Formula; System; Functional; Remark; ΔE_des of the etch product [eV]
β-ZrF4(100); reaction ZrI4* → Zr vacancy + ZrI4(g) at a top Zr atom (originally bonded to 6 F), 1.54 nm² cell; RPBE//r2SCAN+rVV10; not checked against measurements; -1.12
Co(0001) with an adatom; reaction Co(tfac)* → Co(tfac)(g) (tfac = trifluoroacetylacetonate) at the added Co atom (originally bonded to 3 Co), 1.31 nm² surface cell; r2SCAN+rVV10; not checked against measurements; 3.92
fluorinated α-Al2O3(0001), with 10.2 F per nm²; reaction Al(NH3)2* + 3 F* → Al vacancy + AlF3(NH3)2(g) at a top Al atom (originally bonded to 3 F and 3 O), in a rebuilt form of the surface, 1.37 nm² cell; RPBE//r2SCAN+rVV10; "not checked against measurements; a state may be metastable; the starting site has a lower form; the surface has many rebuilt forms, and lower ones may exist"; 2.78
fluorine-passivated wurtzite ZnO(10-10) with 11.9 fluorine atoms per nm²; reaction Zn(tfac)2* → Zn vacancy + Zn(tfac)2(g) (tfac = trifluoroacetylacetonate) at a top Zn atom (originally bonded to 4 F and 1 O), 1.34 nm² surface cell; r2SCAN+rVV10; "not checked against measurements; the surface is metastable, as it has a lower form"; 2.63
α-AlF3(01-12) with one added AlF3 unit; reaction Al(Me2amd)* + 2 F* → AlF2(Me2amd)(g) (Me2amd = N,N'-dimethylacetamidinate) at the added Al atom (originally bonded to 5 F), 1.92 nm² cell; r2SCAN+rVV10; "not checked against measurements; a state may be metastable"; 3.08
(10-14)-oriented MgCl2 surface; reaction Mg(acac)* + Cl* → Mg vacancy + MgCl(acac)(g) at a top Mg atom (originally bonded to 5 Cl), 1.56 nm² surface cell; RPBE//r2SCAN+rVV10; not checked against measurements; 1.09
ScF3(100), fivefold site; reaction Sc(C2H5)* + 2 F* → Sc vacancy + ScF2(C2H5)(g) at a top Sc atom (originally bonded to 5 F), 1.62 nm² surface cell; ωB97M-V//r2SCAN+rVV10; "not checked against measurements; the vacancy's form may be peculiar to r2SCAN+rVV10"; 5.10
bare (010) face of beta-phase Ga2O3; reaction GaCl3(py)* + 3 H* (on O) → Ga vacancy holding 3 H + GaCl3(py)(g) (py = pyridine) at a top Ga atom (originally bonded to 3 O), 1.37 nm² surface cell; ωB97M-V//r2SCAN+rVV10; "not checked against measurements; a state may be metastable; the surface is metastable, as it has a lower form"; 3.10
(10-14)-oriented NiCl2 surface; reaction Ni(acac)* + Cl* → Ni vacancy + NiCl(acac)(g) at a top Ni atom (originally bonded to 5 Cl), 1.44 nm² surface cell; ωB97M-V//r2SCAN+rVV10; not checked against measurements; 3.05
β-ZrF4(100) with one added ZrF4 unit; reaction Zr(acac)* + 3 F* → ZrF3(acac)(g) at the added Zr atom (originally bonded to 6 F), 1.54 nm² cell; ωB97M-V//r2SCAN+rVV10; not checked against measurements; 2.68
Cl-terminated (-111) surface of monoclinic HfO2 with 9.2 Cl atoms per nm²; reaction Hf* + 4 Cl* → Hf vacancy + HfCl4(g) at a top Hf atom (originally bonded to 4 O and 3 Cl), 1.31 nm² surface cell; r2SCAN+rVV10; "not checked against measurements; includes the strain of a crowded layer; may include a rearrangement of the surface"; 1.51
(100)-oriented HfF4 surface; reaction Hf(CH3)* + 3 F* → Hf vacancy + HfF3(CH3)(g) at a top Hf atom (originally bonded to 6 F), 1.52 nm² surface cell; HSE06-D3(BJ)//r2SCAN+rVV10; not checked against measurements; 3.19